| compound | case | method | remark | quadrupole coupling C_Q of ¹¹⁵In [MHz] | field-gradient asymmetry η |
|---|---|---|---|---|---|
| In-Ga-Zn oxide (amorphous, 1:3:2 metal atomic ratio) | In atom (with a share of the trapped electrons; neighbours O at 2.07, 2.11, 2.14 and 2.50 Å; nearest metal Ga at 2.78 Å; 1.57 Å from the defect) at an O vacancy (charge 0; the missing O was bonded to 2 In and 1 Ga; nearest metals In at 1.6 Å, Ga at 1.9 Å, In at 2.0 Å, Ga at 3.2 Å and Ga at 3.2 Å) | LAK on r2SCAN geometries | such values missed their lab check, which had only other elements; a learned potential made the glass | -172 | 0.53 |